Simulation summary

compound; system; theory; TS distance between the C and Ga atoms that become bonded [angstrom]; TS distance between the H and N atoms that become bonded [angstrom]; R(C-H) in the transition-state geometry, bond broken [angstrom]; lower bound on the imaginary frequency of the transition state [cm^-1]
clean (10-10) face of GaN; "reaction C3H8(g) → CH(CH3)2* + H* (dissociative adsorption; CH(CH3)2 goes to the Ga atom and H to the N atom) at two bonded surface atoms (bare Ga and bare N), lateral cell area of 1.32 nm²"; r2SCAN+rVV10; 2.21; 1.43; 1.40; 1545